Calculated properties

[the study of adsorption in HSE06 (starting from r2SCAN's structures)] CuInSiS4 [I-4], (100) surface (remark: at this coverage): energy of hydrogen adsorption with the Heyd–Scuseria–Ernzerhof (HSE06) functional = 0.69 eV
[the study of adsorption in HSE06 (starting from r2SCAN's structures)] cubic IrRh3 [Pm-3m, cubic], (1 1 1) surface: energy of hydrogen adsorption with the Heyd–Scuseria–Ernzerhof (HSE06) functional = -0.727 eV
[the study of adsorption in HSE06 (starting from r2SCAN's structures)] HgZnS2 [R3m], (11-20) surface (remark: at this coverage): energy of hydrogen adsorption with the Heyd–Scuseria–Ernzerhof (HSE06) functional = 0.75 eV
[the study of adsorption in HSE06 (starting from r2SCAN's structures)] monoclinic CuHf2Ge2 [C2/m, monoclinic], (2 0 -1) surface: energy of hydrogen adsorption with the Heyd–Scuseria–Ernzerhof (HSE06) functional = -0.606 eV, ΔE_ads(CO) at the HSE06 level = -1.03 eV, HSE06-calculated ΔE_H* − ΔE_CO* = 0.42 eV
[the study of adsorption in HSE06 (starting from r2SCAN's structures)] monoclinic CdAg2SiSe2S2 [Pc, monoclinic], (0 1 0) surface, slab: large (remark: at this coverage): energy of hydrogen adsorption with the Heyd–Scuseria–Ernzerhof (HSE06) functional = 1.13 eV
[the study of adsorption in HSE06 (starting from r2SCAN's structures)] orthorhombic ZrSb [Cmcm, orthorhombic], (0 1 0) surface: energy of hydrogen adsorption with the Heyd–Scuseria–Ernzerhof (HSE06) functional = -0.97 eV
[the study of adsorption in HSE06 (starting from r2SCAN's structures)] orthorhombic RuThDy2 [Pnma, orthorhombic], (0 1 0) surface: energy of hydrogen adsorption with the Heyd–Scuseria–Ernzerhof (HSE06) functional = -1.15 eV, energy of nitrogen adsorption with the Heyd–Scuseria–Ernzerhof (HSE06) functional = -2.64 eV, ΔΔE_ads(H − N) from HSE06 hybrid DFT = 1.493 eV
[the study of adsorption in HSE06 (starting from r2SCAN's structures)] orthorhombic Al3NiY [Pnma, orthorhombic], (1 0 1) surface: energy of hydrogen adsorption with the Heyd–Scuseria–Ernzerhof (HSE06) functional = -0.727 eV, ΔE_ads(CO) at the HSE06 level = -2.21 eV, HSE06-calculated ΔE_H* − ΔE_CO* = 1.48 eV